DFT results

## OsVF6 (R-3)
r2SCAN+U results
volume: 12.9 A^3/atom

## Gd₄Ag₉In₃ (I4/mmm, no. 139)
r2SCAN results
enthalpy of formation: -0.32 eV atom⁻¹

## Ta₃FeH₈ (Pm3̄m, no. 221)
r2SCAN results
density ρ: 11.59 g cm⁻³
energy above the convex hull of competing phases: 85 meV/atom
cohesion energy: 3.98 eV atom⁻¹
DOS at EF: 0.28 per eV per atom

## Ti₂CuSb₃ (P4̄m2, no. 115)
PBE results
magnetic moment: 0.00 μB per atom

## SrMn₂O₄ (Ama2, no. 40)
PBE+U results
calculated bandgap energy: 1.04 eV

## MnO(OH)2 (C2/m)
r2SCAN+U results
magnetic moment: 0.00 μB per atom

## double perovskite Sr₂CuTeO₆
constrained RPA (on PBEsol's bands without spin) results
constrained-RPA on-site interaction U for the frontier d manifold: 1.9 eV
U_cRPA/W for the frontier d states: 2.96
ratio of the intersite electron-transfer energy cost to the hopping-induced orbital broadening: 3.06

## Cr₅F₁₂ (P1̄, no. 2)
r2SCAN+U results
enthalpy of formation: -2.81 eV atom⁻¹

## Si3As2P (Amm2)
r2SCAN results
volume: 25.1 A^3/atom

## RaLu₂Se₂Br₄ (P2₁/m, no. 11)
r2SCAN+rVV10 results
calculated bandgap energy: 2.16 eV

## In₂CrTe₃S (Pmmn, no. 59)
r2SCAN results
largest atom-resolved magnetic moment: 3.22 μ_B
saturation magnetisation μ_0M_s: 0.00 T
unsigned degree of spin polarisation at EF: 0.0 %
energy advantage of parallel spin alignment over the best alternative arrangement: -196 meV per magnetic atom

## Mo3Te4 (R-3)
r2SCAN results
shear modulus: 15 GPa
Young's modulus (Y): 39 GPa